Relaxed structures from a DFT study of Al on In's site at the In core of the 30° Shockley partial in InP (F-43m)

They can include metastable forms and reference structures, such as a clean host or a free molecule. Learned potentials proposed many of the starting structures, and made any amorphous part.

The defect in the dipole's cell (AlIn287P288, charge -2), relaxed in r2SCAN:
576
Lattice="22.3452 -20.4671 0.9988 21.172 20.4671 -0.9253 0 0 16.707" pbc="T T T"
P 13.004 9.796 -0.406
In 27.549 7.218 -0.253
P 27.515 9.773 -0.253
In 15.431 10.642 -0.277
In 29.911 10.638 -0.337
P 15.46 13.207 -0.254
P 17.895 6.389 -0.226
P 25.143 6.374 -0.193
In 20.313 7.227 -0.189
P 20.285 9.783 -0.204
In 22.698 10.628 -0.199
P 22.699 13.185 -0.158
In 17.887 14.046 -0.17
In 25.105 14.035 -0.193
In 25.219 3.819 -0.134
P 17.96 16.605 -0.075
P 25.13 16.59 -0.107
In 20.384 17.471 -0.052
In 15.858 0.44 0.037
In 22.944 0.413 0.025
P 13.521 -0.483 0.143
In 28.006 -2.973 0.232
In 13.55 -3.036 0.297
P 30.531 -7.218 0.389
P 32.98 -3.728 0.364
In 11.179 -6.568 0.489
In 32.95 -6.311 0.481
P 11.227 -4.053 0.5
P 8.74 -7.288 0.625
In 6.348 -3.007 0.746
In 35.418 -2.921 0.856
P 6.391 -0.444 0.881
In 4.057 0.469 1
P 42.943 -0.436 1.101
In 40.544 0.425 1.164
P 4.403 3.004 1.248
P 35.621 -0.392 1.295
In 6.858 3.833 1.31
P 6.921 6.392 1.42
In 35.924 3.885 1.524
P 9.972 -0.639 1.646
P 35.969 6.436 1.562
In 9.361 7.211 1.617
P 11.891 2.922 1.72
P 33.521 3.121 1.688
In 31.155 7.267 1.695
P 31.136 9.816 1.729
In 11.794 10.679 1.664
In 14.301 3.825 1.847
P 14.243 6.384 1.763
P 28.766 6.381 1.826
P 16.65 9.793 1.823
In 26.313 10.625 1.842
In 28.832 3.821 1.886
P 21.526 6.377 1.906
In 16.666 7.232 1.852
In 23.937 7.222 1.896
P 23.905 9.779 1.886
In 19.071 10.635 1.883
P 19.088 13.194 1.922
P 26.306 13.181 1.88
In 21.503 14.046 1.939
P 31.268 -0.452 1.973
P 19.187 2.976 1.957
P 26.433 2.969 1.955
In 21.599 3.821 1.971
P 21.563 16.604 2.034
In 23.975 17.469 2.006
P 24.19 -0.439 2.106
In 12.245 0.411 2.146
In 19.351 0.426 2.136
In 26.594 0.415 2.063
P 16.952 -0.429 2.186
P 19.521 -17.483 2.3
In 21.93 -16.621 2.252
P 22.003 -14.062 2.337
In 24.42 -13.211 2.342
In 21.998 -6.391 2.339
P 21.933 -3.836 2.262
In 17.104 -2.982 2.3
In 24.347 -2.991 2.268
In 33.511 0.657 2.343
In 17.2 -13.194 2.401
P 24.445 -10.651 2.372
P 17.203 -10.64 2.428
In 19.611 -9.794 2.377
In 26.867 -9.805 2.416
P 19.586 -7.238 2.358
P 26.858 -7.245 2.384
In 14.755 -6.409 2.449
P 14.712 -3.854 2.409
P 29.235 -3.834 2.354
In 31.656 -2.949 2.391
In 29.28 -6.392 2.459
In 9.965 -3.102 2.486
P 31.726 -10.679 2.559
In 12.377 -9.825 2.568
P 12.36 -7.276 2.611
P 34.162 -7.211 2.597
In 7.535 -6.439 2.722
In 36.597 -6.395 2.83
P 7.561 -3.889 2.784
In 7.824 0.427 2.815
P 36.657 -3.836 2.926
In 39.103 -3.008 3.024
P 2.964 -0.438 3.106
P 39.367 -0.458 3.246
In 0.573 0.435 3.164
In 36.979 0.376 3.364
P 8.132 2.929 3.381
P 37.095 2.96 3.577
P 10.583 6.312 3.726
In 34.776 7.267 3.669
In 10.591 3.725 3.75
In 32.381 3.983 3.806
P 32.347 6.511 3.797
In 12.999 7.216 3.834
P 13.005 9.792 3.771
In 29.931 10.646 3.831
In 27.561 7.233 3.917
P 27.527 9.788 3.92
In 15.429 10.641 3.904
P 15.453 13.205 3.933
P 15.528 2.971 3.973
P 30.037 2.966 3.963
In 17.953 3.819 4.029
In 25.223 3.82 4.038
P 17.887 6.378 3.952
P 25.156 6.377 3.979
In 20.306 7.223 3.988
P 20.286 9.782 3.972
In 22.7 10.633 3.978
P 22.713 13.193 4.017
In 17.878 14.044 4.014
In 25.123 14.05 3.983
In 30.124 0.386 4.104
P 22.821 2.969 4.065
P 17.94 16.602 4.12
P 25.189 16.612 4.066
In 20.361 17.465 4.133
P 27.734 -0.451 4.197
P 20.591 -0.437 4.209
In 15.661 0.424 4.236
In 22.987 0.418 4.188
P 23.123 -17.474 4.339
In 25.546 -16.613 4.343
In 20.723 -2.989 4.346
In 18.313 -16.629 4.4
P 25.626 -14.055 4.435
In 20.796 -13.21 4.431
P 23.209 -7.243 4.435
P 18.322 -3.841 4.381
P 25.566 -3.846 4.377
In 27.986 -2.994 4.418
P 13.224 -0.439 4.368
P 18.388 -14.066 4.476
In 28.054 -13.209 4.5
P 20.813 -10.65 4.463
P 28.09 -10.645 4.516
In 16.004 -9.801 4.529
In 23.228 -9.801 4.457
P 15.979 -7.25 4.521
In 18.381 -6.395 4.45
In 25.629 -6.401 4.461
P 32.989 -3.725 4.541
In 13.48 -2.987 4.476
P 13.604 -10.658 4.625
In 30.519 -9.793 4.628
P 30.533 -7.218 4.566
In 11.116 -6.362 4.673
In 32.953 -6.309 4.658
P 11.062 -3.772 4.694
P 8.736 -7.267 4.799
In 6.434 -3.001 4.915
In 35.454 -2.966 5.028
P 6.731 -0.442 5.007
In 4.286 0.427 5.143
In 33.593 0.652 5.14
P 42.874 -0.442 5.299
In 40.484 0.428 5.383
P 4.44 2.983 5.415
P 35.838 -0.469 5.498
In 6.881 3.816 5.465
P 6.932 6.38 5.584
In 35.952 3.893 5.684
P 35.979 6.442 5.745
In 9.365 7.208 5.785
In 11.793 10.678 5.839
P 11.842 2.883 5.925
P 33.564 3.104 5.866
P 14.23 6.362 5.945
In 31.144 7.289 5.907
P 31.132 9.833 5.916
In 14.271 3.794 6.037
In 28.818 3.829 6.031
P 28.76 6.388 6.002
In 16.655 7.22 6.029
P 16.648 9.783 6
In 26.312 10.618 6.017
P 19.193 2.975 6.129
P 26.422 2.969 6.132
In 21.605 3.819 6.145
P 21.529 6.375 6.08
In 23.94 7.219 6.068
P 23.904 9.775 6.061
In 19.07 10.628 6.058
P 19.093 13.188 6.096
P 26.3 13.172 6.061
In 21.507 14.045 6.111
P 31.468 -0.381 6.181
P 21.572 16.604 6.2
In 23.982 17.477 6.165
P 16.972 -0.437 6.283
P 24.157 -0.445 6.304
In 19.367 0.425 6.271
In 26.548 0.415 6.277
In 21.917 -16.617 6.433
P 21.928 -3.839 6.449
P 19.506 -17.48 6.481
P 21.998 -14.058 6.515
In 24.414 -13.2 6.521
P 24.446 -10.642 6.548
P 19.584 -7.238 6.544
In 21.995 -6.394 6.521
P 14.712 -3.859 6.537
P 29.26 -3.813 6.528
In 17.103 -2.988 6.456
In 24.34 -2.996 6.451
In 17.208 -13.191 6.578
P 17.205 -10.638 6.614
In 19.613 -9.793 6.558
In 26.869 -9.797 6.596
P 26.866 -7.235 6.56
In 14.76 -6.413 6.607
In 29.291 -6.376 6.635
In 31.683 -2.905 6.57
In 12.094 0.394 6.562
P 31.727 -10.682 6.734
In 12.377 -9.827 6.706
P 12.362 -7.279 6.702
P 34.158 -7.213 6.776
In 7.531 -6.457 6.909
In 9.928 -3.097 6.921
In 36.591 -6.396 7.022
P 7.53 -3.91 7.003
P 36.639 -3.838 7.138
In 39.078 -2.991 7.215
P 2.996 -0.427 7.198
In 7.681 0.446 7.238
In 0.599 0.435 7.288
P 39.294 -0.438 7.473
In 36.898 0.454 7.632
P 8.087 2.966 7.581
P 9.93 -0.631 7.754
P 37.094 3.01 7.771
In 34.762 7.279 7.845
In 10.562 3.744 7.941
P 10.573 6.326 7.906
P 13.004 9.794 7.947
In 32.372 3.888 7.968
P 32.357 6.445 7.968
In 12.995 7.219 8.01
In 29.913 10.635 8.018
P 15.558 2.973 8.146
P 30.001 3.001 8.131
P 17.896 6.388 8.128
In 27.551 7.217 8.099
P 20.285 9.782 8.149
P 27.516 9.773 8.099
In 15.431 10.639 8.082
P 15.461 13.203 8.112
In 30.195 0.455 8.223
P 22.815 2.966 8.246
In 17.969 3.834 8.201
In 25.22 3.817 8.219
P 25.145 6.372 8.159
In 20.314 7.226 8.163
In 22.699 10.627 8.153
P 22.7 13.184 8.194
In 17.887 14.046 8.187
In 25.106 14.034 8.159
P 25.132 16.589 8.245
P 27.798 -0.432 8.348
P 17.96 16.604 8.284
In 20.384 17.47 8.305
P 20.543 -0.433 8.396
In 15.858 0.439 8.39
In 22.948 0.413 8.381
P 23.132 -17.476 8.505
In 25.556 -16.616 8.502
In 20.705 -2.985 8.525
P 13.52 -0.482 8.496
In 18.325 -16.621 8.589
P 25.63 -14.058 8.601
In 20.8 -13.206 8.612
P 20.819 -10.648 8.641
In 23.233 -9.798 8.636
P 23.217 -7.24 8.612
In 18.365 -6.39 8.629
In 25.635 -6.394 8.637
P 18.298 -3.834 8.56
P 25.578 -3.837 8.551
In 27.997 -2.978 8.586
P 18.393 -14.06 8.657
In 28.06 -13.222 8.668
P 28.091 -10.655 8.69
In 15.987 -9.797 8.706
P 15.958 -7.241 8.701
P 30.528 -7.224 8.743
P 32.975 -3.735 8.721
In 13.549 -3.035 8.65
P 13.577 -10.632 8.803
In 30.518 -9.798 8.803
In 11.179 -6.568 8.842
In 32.947 -6.314 8.836
P 11.226 -4.053 8.853
P 8.741 -7.29 8.979
In 6.349 -3.007 9.098
In 35.412 -2.909 9.214
P 6.392 -0.445 9.234
In 4.058 0.468 9.354
P 42.944 -0.438 9.465
In 40.545 0.421 9.538
P 4.403 3.004 9.602
P 35.58 -0.379 9.655
In 6.859 3.832 9.663
P 6.921 6.391 9.774
In 35.916 3.884 9.88
P 35.969 6.435 9.916
P 9.971 -0.64 10.005
In 9.361 7.21 9.971
In 11.795 10.679 10.017
P 11.89 2.922 10.073
P 33.524 3.094 10.054
P 14.243 6.383 10.117
In 31.153 7.273 10.065
P 31.135 9.82 10.09
In 14.301 3.824 10.2
In 28.825 3.828 10.24
P 28.764 6.387 10.183
In 16.667 7.23 10.206
In 23.937 7.222 10.248
P 16.652 9.79 10.179
P 23.905 9.779 10.239
In 19.073 10.633 10.236
In 26.313 10.625 10.195
P 26.306 13.181 10.233
P 31.282 -0.444 10.344
P 19.187 2.975 10.31
P 26.429 2.969 10.312
In 21.598 3.821 10.324
P 21.526 6.376 10.259
P 19.091 13.192 10.276
In 21.506 14.044 10.293
In 26.593 0.415 10.433
P 21.566 16.602 10.388
In 23.978 17.468 10.36
P 16.951 -0.429 10.54
P 24.189 -0.44 10.467
In 12.244 0.411 10.5
In 19.35 0.425 10.489
In 21.933 -16.621 10.608
P 21.933 -3.837 10.617
In 24.346 -2.991 10.624
P 19.526 -17.485 10.657
P 22.004 -14.062 10.692
In 24.42 -13.211 10.696
P 24.444 -10.651 10.726
In 19.611 -9.794 10.73
P 19.586 -7.239 10.712
P 26.856 -7.246 10.737
In 21.998 -6.392 10.694
P 29.23 -3.837 10.707
In 17.104 -2.982 10.654
In 31.646 -2.944 10.741
In 17.199 -13.195 10.754
P 17.203 -10.641 10.782
In 26.866 -9.806 10.769
In 14.755 -6.408 10.804
In 29.278 -6.393 10.811
P 14.712 -3.853 10.763
In 9.965 -3.103 10.841
P 31.727 -10.679 10.914
In 12.377 -9.823 10.924
In 33.509 0.657 10.863
P 12.359 -7.274 10.966
P 34.163 -7.212 10.951
In 7.535 -6.439 11.074
P 7.561 -3.889 11.137
In 36.592 -6.382 11.189
In 7.823 0.427 11.169
P 36.647 -3.818 11.29
In 39.098 -3.006 11.379
P 2.969 -0.439 11.461
In 0.58 0.435 11.521
P 39.336 -0.455 11.613
In 36.94 0.38 11.72
P 8.131 2.929 11.735
P 37.102 2.96 11.925
In 34.774 7.263 12.021
In 10.591 3.725 12.104
P 10.584 6.312 12.08
P 13.006 9.792 12.125
In 32.386 3.965 12.156
P 32.35 6.495 12.161
In 13 7.216 12.188
In 29.928 10.652 12.188
P 15.527 2.97 12.326
P 30.033 2.975 12.316
P 17.887 6.376 12.306
P 25.152 6.379 12.334
In 20.306 7.222 12.342
In 27.556 7.236 12.272
P 20.287 9.781 12.325
P 27.525 9.791 12.275
In 15.429 10.643 12.257
In 22.7 10.632 12.331
P 15.455 13.209 12.284
In 25.125 14.05 12.336
P 22.818 2.97 12.419
In 17.953 3.817 12.383
In 25.219 3.822 12.392
P 22.715 13.192 12.37
In 17.881 14.044 12.367
P 25.19 16.611 12.42
In 22.982 0.418 12.544
In 30.149 0.4 12.463
P 17.944 16.601 12.47
In 20.364 17.464 12.485
P 20.588 -0.438 12.563
P 27.757 -0.442 12.563
In 15.66 0.424 12.59
P 23.127 -17.474 12.694
In 25.549 -16.612 12.697
P 18.321 -3.843 12.735
P 25.571 -3.841 12.732
In 20.722 -2.99 12.701
P 13.223 -0.438 12.723
In 18.319 -16.627 12.752
P 18.387 -14.066 12.83
P 25.628 -14.054 12.789
In 20.795 -13.209 12.785
P 20.814 -10.649 12.817
In 23.229 -9.799 12.811
P 23.212 -7.241 12.79
In 18.38 -6.397 12.804
In 25.632 -6.397 12.816
In 13.479 -2.987 12.83
In 27.991 -2.986 12.772
In 28.055 -13.207 12.854
P 28.091 -10.643 12.869
In 16.003 -9.804 12.882
P 15.978 -7.253 12.875
P 30.532 -7.216 12.919
P 32.982 -3.729 12.884
P 13.603 -10.661 12.98
In 30.519 -9.791 12.982
In 11.116 -6.362 13.028
In 32.952 -6.311 13.01
P 11.062 -3.772 13.049
P 8.735 -7.262 13.154
In 6.434 -3.001 13.268
In 35.424 -2.922 13.375
P 6.733 -0.442 13.362
In 4.29 0.428 13.496
Al 33.584 0.682 13.578
P 42.873 -0.442 13.65
In 40.484 0.431 13.731
P 35.678 -0.386 13.844
P 4.441 2.984 13.769
In 6.883 3.817 13.819
P 6.933 6.382 13.938
In 35.938 3.861 14.026
P 35.965 6.415 14.096
In 9.366 7.211 14.138
P 33.563 2.984 14.191
In 11.795 10.681 14.192
P 11.842 2.884 14.279
P 14.23 6.362 14.299
In 31.141 7.29 14.259
P 31.13 9.833 14.27
In 14.271 3.794 14.391
In 28.813 3.834 14.383
P 21.527 6.376 14.434
P 28.756 6.392 14.355
In 16.656 7.219 14.382
In 23.938 7.22 14.422
P 16.649 9.782 14.352
P 23.903 9.776 14.416
In 19.071 10.628 14.411
In 26.311 10.62 14.373
P 19.095 13.187 14.448
P 26.3 13.173 14.416
P 31.588 -0.321 14.505
P 19.192 2.975 14.483
P 26.419 2.971 14.485
In 21.603 3.82 14.499
In 21.509 14.044 14.464
In 23.984 17.477 14.517
P 16.97 -0.438 14.637
In 19.364 0.425 14.624
In 26.546 0.417 14.629
P 21.573 16.603 14.552
P 24.157 -0.445 14.657
P 19.509 -17.478 14.834
In 21.92 -16.614 14.787
P 21.929 -3.84 14.803
In 17.102 -2.989 14.81
In 24.341 -2.995 14.805
P 22 -14.055 14.868
In 17.195 -13.206 14.931
In 24.416 -13.196 14.874
P 24.45 -10.636 14.902
In 19.608 -9.799 14.911
In 26.874 -9.787 14.949
P 19.583 -7.243 14.897
P 26.878 -7.223 14.914
In 21.994 -6.396 14.875
P 14.711 -3.861 14.89
P 29.283 -3.785 14.881
In 31.71 -2.87 14.913
In 12.098 0.397 14.918
P 17.2 -10.649 14.967
In 14.76 -6.414 14.96
In 29.304 -6.355 14.988
P 31.729 -10.679 15.087
In 12.377 -9.828 15.06
P 12.361 -7.28 15.055
P 34.16 -7.209 15.128
In 7.529 -6.454 15.264
In 9.928 -3.099 15.275
In 36.59 -6.378 15.364
P 7.53 -3.908 15.358
P 36.636 -3.814 15.469
P 2.998 -0.427 15.55
In 39.082 -2.989 15.561
In 0.603 0.436 15.636
In 7.681 0.448 15.592
P 39.276 -0.434 15.808
In 36.878 0.454 15.949
P 8.088 2.967 15.935
P 9.93 -0.63 16.105
P 37.091 3.007 16.119
In 34.762 7.272 16.195
In 10.562 3.745 16.295
In 32.382 3.865 16.283
P 10.574 6.327 16.259
P 32.361 6.425 16.305
In 12.995 7.221 16.364
In 30.221 0.457 16.54
P 15.558 2.974 16.5
P 30.005 3 16.476
P 22.814 2.967 16.6
In 17.969 3.835 16.555
P 20.54 -0.433 16.748
P 27.818 -0.427 16.687
P 23.133 -17.475 16.858
In 18.322 -16.619 16.938
In 25.557 -16.614 16.856
P 18.298 -3.836 16.913
P 25.585 -3.833 16.904
In 20.704 -2.985 16.878
P 18.39 -14.06 17.01
P 25.631 -14.056 16.954
In 20.798 -13.206 16.965
In 28.061 -13.219 17.02
P 28.093 -10.651 17.043
P 20.82 -10.647 16.994
In 23.234 -9.796 16.989
P 23.22 -7.238 16.965
In 18.364 -6.392 16.982
In 25.639 -6.391 16.989
In 15.986 -9.801 17.059
P 15.957 -7.244 17.054
P 13.576 -10.638 17.155
In 30.519 -9.794 17.156
